{"compound": "monoclinic Cr2Hf2N6NbTa", "space_group": "C2", "method": "DFT (PBEsol)", "density [g/cc]": 11.05, "⟨d_NN⟩ [Å]": 2.113, "unit cell dimension a [Å]": 5.356, "unit-cell parameter b [Å]": 9.139, "unit-cell parameter c [Å]": 5.326, "lattice parameter β (conventional cell) [°]": 109.3}